DFT results

amorphous Al2O3 with 7.2 OH groups/nm², O atom (bonded to C) of intact adsorbed CoCp(CO)2, coverage 0.90 per nm²
functional: PBEsol ΔSCF on r2SCAN+rVV10 geometries
remark: not checked against measurements; one small patch, and a learned potential made the glass; the surface is metastable, as it has a lower form
core-level O 1s binding-energy shift (relative to O bonded to C in gaseous CoCp(CO)2): 0.01 eV

added oxygen atom in amorphous Ta4N5, in one cell, at the highest saddle of the easiest endless path, with nearby atoms Ta 1.99, Ta 2.04, Ta 2.18, Ta 2.34 Å away
functional: r2SCAN
remark: a learned potential made the glass
Bader charge QB of oxygen: -1.26 e
approximate partial volume of O: 17.9 Å³
max. displacement u_max of the host atoms (reached by N): 1.59 angstrom

zinc-blende Si0.5Ge0.5 (space group F-43m, #216), germanium vacancy complexed with silicon-site antimony, an ordered alloy, net spin 0 μB at charge -1 and 1 μB at charge -2
functional: HSE06
remark: it has rearranged away from the named sites; the same atoms are lower as another defect; such energies were too low in their lab check
vertical emission energy for radiative electron capture at charge state -1: 0.23 eV
vertical photoionization energy for hole emission from charge state -1: 0.87 eV

dissociation step HCp(ad) → Cp(ad) + H(ad) on the Co/Si termination of CoSi(100)
functional: r2SCAN+rVV10//rev-vdW-DF2
remark: the same calculation in rev-vdW-DF2 missed its lab check; the slab's lower magnetic state isn't used
barrier height from the adsorbed reactant to the transition state: 0.65 eV
transition-state level on the energy profile, with the gas-phase reactant as zero: -1.11 eV

a free-standing (111) film of 8 cation layers cut from polar orthorhombic (Pca21) Hf0.5Zr0.5O2, polar axis c, Hf and Zr in alternate planes, with 4 H2O taken up on each face per 45 Å² cell
functional: PBEsol on r2SCAN+rVV10 geometries
remark: the same calculation in r2SCAN+rVV10 missed its lab check; includes the effect of the field from its faces' net charge
mean H2O uptake energy per molecule, relative to the adsorbate-free film (negative if downhill): -1.155 eV

amorphous gallium-zinc oxide (2:1 Ga:Zn), O atom (bonded to 1 Ga and 2 Zn at 1.80 to 1.93 Å) (the 3rd highest in coupling of 3 such), defect-free, quenched sample 2
functional: r2SCAN with semicore states
remark: such values missed their lab check; a learned potential made the glass
NQCC C_Q for ¹⁷O: 5.11 MHz

amorphous In-Ga-Zn oxide (In:Ga:Zn = 4:2:3), Zn atom (bonded to 4 O; 2.99 Å from the defect) at interstitial H (charge -1; as H on metal; nearest metals Ga at 1.6 Å, Zn at 2.0 Å, In at 2.7 Å, Zn at 3.0 Å and Zn at 3.3 Å)
functional: LAK on r2SCAN geometries
remark: such values missed their lab check; a learned potential made the glass; usually not the lowest form at this charge
⁶⁷Zn quadrupolar coupling constant C_Q: -22.7 MHz

amorphous In-Ga-Zn oxide (In:Ga:Zn = 1:3:2), O atom (bonded to 2 Ga and 1 Zn; 3.52 Å from the defect) at interstitial H (charge -1; as a hydroxyl; nearest metals Zn at 2.5 Å, In at 2.7 Å, Ga at 2.8 Å, In at 2.8 Å and In at 3.0 Å)
functional: HSE06 on r2SCAN geometries
remark: such values missed their lab check; a learned potential made the glass; metals trap two of the electrons, and in HSE06 such forms are almost never as stable as charge +1; includes a lasting rearrangement of the glass
NQCC C_Q for ¹⁷O: 4.09 MHz